DFT results

- monoclinic CdGePSb (Pc, monoclinic), P1 ordering, 50% unlike pairs: MACE-MPA-0+D3(BJ) (machine-learned potential) arithmetic mean of the Voigt and Reuss shear moduli 10.90 GPa, modulus of elasticity (Hill average) 30.15 GPa, frequency of the highest optical mode at Γ in the computed cell 305.2 cm-1, energy relative to the ordered I212121 structure 3.382 meV/atom, isotropic Poisson ratio (VRH) 0.384, polycrystalline longitudinal sound velocity 3.277 km/s